When V_O defect in amorphous In-Zn oxide, In/Zn = 5/1 (174-atom sample no. 7) is calculated with r2SCAN + transition-state theory (remark: a learned potential made the glass; not checked against measurements; the highest saddle's energy is only estimated; corrected for the glass's own relaxation), the E$_{a}$ of defect diffusion in charge state +2, 100–400 °C is 0.95 eV and the log10 of the Arrhenius prefactor of the diffusivity in cm²/s for charge +2 between 100 and 400 °C is -1.4.
We ran r2SCAN + transition-state theory on oxygen vacancy (V_O) in amorphous InGaZnO$_{4}$ quenched at 3 K/ps (mean over samples) (remark: a learned potential made the glass; not checked against measurements) and found that its E$_{a}$ of defect diffusion in charge state +2, 100–400 °C is 1.50 eV.
We ran HSE06 + transition-state theory with r2SCAN prefactors on an O vacancy in amorphous In-Zn oxide (In:Zn = 2:1) (168-atom sample no. 4) (remark: a learned potential made the glass; not checked against measurements) and found that its E$_{a}$ of defect diffusion in charge state +2, 100–400 °C is 1.16 eV and its log10 of the Arrhenius prefactor of the diffusivity in cm²/s for charge +2 between 100 and 400 °C is -1.0.
When V_O in a-In-Ga-Zn-O (In:Ga:Zn = 5:1:6) (162-atom sample no. 2) is calculated with HSE06 + transition-state theory with r2SCAN prefactors (remark: a learned potential made the glass; not checked against measurements; corrected for the glass's own relaxation), the E$_{a}$ of defect diffusion in charge state +2, 100–400 °C is 1.54 eV and the log10 of the Arrhenius prefactor of the diffusivity in cm²/s for charge +2 between 100 and 400 °C is 0.0.
We ran HSE06 (relaxed in HSE06) + transition-state theory with r2SCAN prefactors on V_O in a-In-Ga-Zn-O (In:Ga:Zn = 2:1:3) (162-atom sample no. 5) (remark: a learned potential made the glass; not checked against measurements) and found that its E$_{a}$ of defect diffusion in charge state +2, 100–400 °C is 1.42 eV and its log10 of the Arrhenius prefactor of the diffusivity in cm²/s for charge +2 between 100 and 400 °C is -2.1.
We ran HSE06 + transition-state theory with r2SCAN prefactors on V_O defect in amorphous Ga-Zn oxide, Ga/Zn = 1/1 (162-atom sample no. 5) (remark: a learned potential made the glass; not checked against measurements; a lower path may be missing) and found that its E$_{a}$ of defect diffusion in charge state +2, 100–400 °C is 1.47 eV and its log10 of the Arrhenius prefactor of the diffusivity in cm²/s for charge +2 between 100 and 400 °C is -2.0.
We ran r2SCAN + transition-state theory on V_O defect in amorphous In-Zn oxide, In/Zn = 1/3 (153-atom sample no. 7) (remark: a learned potential made the glass; not checked against measurements; corrected for the glass's own relaxation) and found that its E$_{a}$ of defect diffusion in charge state +2, 100–400 °C is 1.14 eV and its log10 of the Arrhenius prefactor of the diffusivity in cm²/s for charge +2 between 100 and 400 °C is -2.3.
We ran DD-PBE0 + transition-state theory with r2SCAN prefactors on H interstitial in amorphous In-Zn-O (In:Zn = 1:2) (156-atom sample no. 7) (remark: a learned potential made the glass; the activation energy is too high, to judge by measurements; a lower path may be missing) and found that its E$_{a}$ of defect diffusion in charge state +1, 100–400 °C is 1.23 eV and its log10 of the Arrhenius prefactor of the diffusivity in cm²/s for charge +1 between 100 and 400 °C is -0.9.
We ran HISS + transition-state theory with r2SCAN prefactors on V_O defect in amorphous Ga-Zn oxide, Ga/Zn = 1/5 (150-atom sample no. 2) (remark: a learned potential made the glass; not checked against measurements) and found that its E$_{a}$ of defect diffusion in charge state +2, 100–400 °C is 1.85 eV and its log10 of the Arrhenius prefactor of the diffusivity in cm²/s for charge +2 between 100 and 400 °C is -1.0.
When H interstitial in amorphous In-Ga-O (In:Ga = 1:1) (180-atom sample no. 6) is calculated with HSE06 + transition-state theory with r2SCAN prefactors (remark: a learned potential made the glass; the activation energy is too high, to judge by measurements), the E$_{a}$ of defect diffusion in charge state +1, 100–400 °C is 1.44 eV and the log10 of the Arrhenius prefactor of the diffusivity in cm²/s for charge +1 between 100 and 400 °C is -1.0.
When interstitial H in amorphous In-Ga-Zn oxide (In:Ga:Zn = 2:1:1) (171-atom sample no. 1) is calculated with HISS + transition-state theory with r2SCAN prefactors (remark: a learned potential made the glass; the activation energy is too high, to judge by measurements), the E$_{a}$ of defect diffusion in charge state +1, 100–400 °C is 1.26 eV and the log10 of the Arrhenius prefactor of the diffusivity in cm²/s for charge +1 between 100 and 400 °C is -0.7.
When V_O in a-In-Ga-Zn-O (In:Ga:Zn = 4:1:1) (174-atom sample no. 4) is calculated with DD-PBE0 + transition-state theory with r2SCAN prefactors (remark: a learned potential made the glass; not checked against measurements; corrected for the glass's own relaxation), the E$_{a}$ of defect diffusion in charge state +2, 100–400 °C is 1.58 eV and the log10 of the Arrhenius prefactor of the diffusivity in cm²/s for charge +2 between 100 and 400 °C is 0.0.
We ran HSE06 (relaxed in HSE06) + transition-state theory with r2SCAN prefactors on V_O in a-In-Ga-Zn-O (In:Ga:Zn = 5:1:3) (168-atom sample no. 4) (remark: a learned potential made the glass; not checked against measurements; corrected for the glass's own relaxation) and found that its E$_{a}$ of defect diffusion in charge state +2, 100–400 °C is 1.74 eV and its log10 of the Arrhenius prefactor of the diffusivity in cm²/s for charge +2 between 100 and 400 °C is -1.2.
We ran DD-PBE0 + transition-state theory with r2SCAN prefactors on V_O in a-In-Ga-Zn-O (In:Ga:Zn = 1:2:1) (171-atom sample no. 8) (remark: a learned potential made the glass; not checked against measurements; corrected for the glass's own relaxation) and found that its E$_{a}$ of defect diffusion in charge state +2, 100–400 °C is 1.32 eV and its log10 of the Arrhenius prefactor of the diffusivity in cm²/s for charge +2 between 100 and 400 °C is -1.6.
We ran HSE06 + transition-state theory with r2SCAN prefactors on interstitial hydrogen in amorphous In$_{2}$O$_{3}$ (180-atom sample no. 4) (remark: a learned potential made the glass; the activation energy is too high, to judge by measurements) and found that its E$_{a}$ of defect diffusion in charge state +1, 100–400 °C is 1.31 eV and its log10 of the Arrhenius prefactor of the diffusivity in cm²/s for charge +1 between 100 and 400 °C is -1.0.
We ran HSE06 + transition-state theory with r2SCAN prefactors on V_O in a-In-Ga-Zn-O (In:Ga:Zn = 3:2:1) (174-atom sample no. 8) (remark: a learned potential made the glass; not checked against measurements) and found that its E$_{a}$ of defect diffusion in charge state +2, 100–400 °C is 1.40 eV and its log10 of the Arrhenius prefactor of the diffusivity in cm²/s for charge +2 between 100 and 400 °C is -1.7.
We ran HSE06 + transition-state theory with r2SCAN prefactors on H interstitial in amorphous In-Ga-O (In:Ga = 3:1) (180-atom sample no. 8) (remark: a learned potential made the glass; the activation energy is too high, to judge by measurements) and found that its E$_{a}$ of defect diffusion in charge state +1, 100–400 °C is 1.49 eV and its log10 of the Arrhenius prefactor of the diffusivity in cm²/s for charge +1 between 100 and 400 °C is -1.5.
We ran HISS + transition-state theory with r2SCAN prefactors on a-In-Ga-Zn-O (In:Ga:Zn = 3:1:2) containing an H_i defect (168-atom sample no. 6) (remark: a learned potential made the glass; the activation energy is too high, to judge by measurements; the highest saddle's energy is only estimated; corrected for the glass's own relaxation) and found that its E$_{a}$ of defect diffusion in charge state +1, 100–400 °C is 1.15 eV and its log10 of the Arrhenius prefactor of the diffusivity in cm²/s for charge +1 between 100 and 400 °C is -1.6.
We ran HISS + transition-state theory with r2SCAN prefactors on V_O defect in amorphous Ga-Zn oxide, Ga/Zn = 5/1 (174-atom sample no. 1) (remark: a learned potential made the glass; not checked against measurements; corrected for the glass's own relaxation; a lower path may be missing) and found that its E$_{a}$ of defect diffusion in charge state +2, 100–400 °C is 2.16 eV and its log10 of the Arrhenius prefactor of the diffusivity in cm²/s for charge +2 between 100 and 400 °C is -1.8.
We ran HISS + transition-state theory with r2SCAN prefactors on missing oxygen atom in the amorphous Ga$_{2}$O$_{3}$ network (180-atom sample no. 5) (remark: a learned potential made the glass; not checked against measurements) and found that its E$_{a}$ of defect diffusion in charge state +2, 100–400 °C is 2.49 eV and its log10 of the Arrhenius prefactor of the diffusivity in cm²/s for charge +2 between 100 and 400 °C is -0.4.
We ran r2SCAN + transition-state theory on interstitial H in amorphous In-Ga oxide (In:Ga = 1:2) (180-atom sample no. 7) (remark: a learned potential made the glass; the activation energy is too high, to judge by measurements) and found that its E$_{a}$ of defect diffusion in charge state +1, 100–400 °C is 1.23 eV and its log10 of the Arrhenius prefactor of the diffusivity in cm²/s for charge +1 between 100 and 400 °C is -2.1.
We ran DD-PBE0 + transition-state theory with r2SCAN prefactors on a-In-Ga-Zn-O (In:Ga:Zn = 1:3:2) containing an H_i defect (168-atom sample no. 2) (remark: a learned potential made the glass; the activation energy is too high, to judge by measurements) and found that its E$_{a}$ of defect diffusion in charge state +1, 100–400 °C is 1.38 eV and its log10 of the Arrhenius prefactor of the diffusivity in cm²/s for charge +1 between 100 and 400 °C is -0.7.
We ran DD-PBE0 + transition-state theory with r2SCAN prefactors on interstitial H in amorphous In-Ga-Zn oxide (In:Ga:Zn = 2:2:1) (168-atom sample no. 1) (remark: a learned potential made the glass; the activation energy is too high, to judge by measurements) and found that its E$_{a}$ of defect diffusion in charge state +1, 100–400 °C is 1.29 eV and its log10 of the Arrhenius prefactor of the diffusivity in cm²/s for charge +1 between 100 and 400 °C is -0.8.
When V_O in a-In-Ga-Zn-O (In:Ga:Zn = 1:3:6) (154-atom sample no. 3) is calculated with HSE06 + transition-state theory with r2SCAN prefactors (remark: a learned potential made the glass; not checked against measurements), the E$_{a}$ of defect diffusion in charge state +2, 100–400 °C is 1.52 eV and the log10 of the Arrhenius prefactor of the diffusivity in cm²/s for charge +2 between 100 and 400 °C is -1.0.